{"compound": "YZrRh2", "space_group": "P4/mmm", "method": "r2SCAN", "worst-axis ρ_0λ [×10⁻¹⁶ Ω m²]": 10.9}
{"compound": "monoclinic Zr₂Ti₄Ga₃N₃", "space_group": "C2/c", "method": "r2SCAN", "worst-axis ρ_0λ [×10⁻¹⁶ Ω m²]": 36.7}
{"compound": "tetragonal ScZr₅Zn₄", "space_group": "P4/mmm", "method": "r2SCAN", "worst-axis ρ_0λ [×10⁻¹⁶ Ω m²]": 67.7, "spin polarisation of the current [%]": 17}
{"compound": "Pd6SiAs2", "space_group": "P-62m", "method": "r2SCAN", "worst-axis ρ_0λ [×10⁻¹⁶ Ω m²]": 18.1}
{"compound": "YTi2Ga4", "space_group": "I4/mmm", "method": "r2SCAN", "worst-axis ρ_0λ [×10⁻¹⁶ Ω m²]": 24.2}
{"compound": "tetragonal Ru₄AlGe₃", "space_group": "P4/mmm", "method": "r2SCAN", "worst-axis ρ_0λ [×10⁻¹⁶ Ω m²]": 15.9}
{"compound": "tetragonal VMnRu", "space_group": "I4mm", "method": "r2SCAN", "worst-axis ρ_0λ [×10⁻¹⁶ Ω m²]": 26.2}
{"compound": "orthorhombic MnAu₃", "space_group": "Pmmn", "method": "r2SCAN", "worst-axis ρ_0λ [×10⁻¹⁶ Ω m²]": 11.7, "spin polarisation of the current [%]": 38}
{"compound": "Yb2S3", "space_group": "R-3c", "method": "r2SCAN", "worst-axis ρ_0λ [×10⁻¹⁶ Ω m²]": 278}
{"compound": "monoclinic Ti₃TaFe", "space_group": "C2/m", "method": "r2SCAN", "worst-axis ρ_0λ [×10⁻¹⁶ Ω m²]": 28.2}
{"compound": "orthorhombic MnCr₂IrO₈", "space_group": "Cmmm", "method": "r2SCAN+U", "worst-axis ρ_0λ [×10⁻¹⁶ Ω m²]": 95.6, "spin polarisation of the current [%]": 96}
{"compound": "Ba6Pt2Se", "space_group": "R3", "method": "r2SCAN", "worst-axis ρ_0λ [×10⁻¹⁶ Ω m²]": 67.1}
{"compound": "tetragonal Nb₂Rh₉Pd", "space_group": "P4/mmm", "method": "r2SCAN", "worst-axis ρ_0λ [×10⁻¹⁶ Ω m²]": 13.2}
{"compound": "Sc3PdAg2", "space_group": "P4/mmm", "method": "r2SCAN", "worst-axis ρ_0λ [×10⁻¹⁶ Ω m²]": 12.4}
{"compound": "tetragonal MgTa₂Pt₉", "space_group": "P4/mmm", "method": "r2SCAN", "worst-axis ρ_0λ [×10⁻¹⁶ Ω m²]": 85.8}
{"compound": "CaLaNi2Ge4", "space_group": "Amm2", "method": "r2SCAN", "worst-axis ρ_0λ [×10⁻¹⁶ Ω m²]": 29.6}
{"compound": "Co3Pd4", "space_group": "C2/m", "method": "r2SCAN", "worst-axis ρ_0λ [×10⁻¹⁶ Ω m²]": 11.9, "spin polarisation of the current [%]": 49}
{"compound": "tetragonal La₂NiGa₈", "space_group": "P4/mmm", "method": "r2SCAN", "worst-axis ρ_0λ [×10⁻¹⁶ Ω m²]": 31.7}
{"compound": "orthorhombic Sr₂NiAuIn₄", "space_group": "Amm2", "method": "r2SCAN", "worst-axis ρ_0λ [×10⁻¹⁶ Ω m²]": 23.2}
{"compound": "LaYRh", "space_group": "P21/c", "method": "r2SCAN", "worst-axis ρ_0λ [×10⁻¹⁶ Ω m²]": 37.3}
{"compound": "hexagonal Sc₄GaGeN₂", "space_group": "P6̄m2", "method": "r2SCAN", "worst-axis ρ_0λ [×10⁻¹⁶ Ω m²]": 90.2}
{"compound": "hexagonal Sc₃IrIn₂Al₃", "space_group": "P6̄2m", "method": "r2SCAN", "worst-axis ρ_0λ [×10⁻¹⁶ Ω m²]": 25.6}
{"compound": "Sc5TiCu4", "space_group": "P4/mmm", "method": "r2SCAN", "worst-axis ρ_0λ [×10⁻¹⁶ Ω m²]": 28.7}
{"compound": "LaRh2Ga9", "space_group": "P6/mmm", "method": "r2SCAN", "worst-axis ρ_0λ [×10⁻¹⁶ Ω m²]": 28.7, "spin polarisation of the current [%]": 14}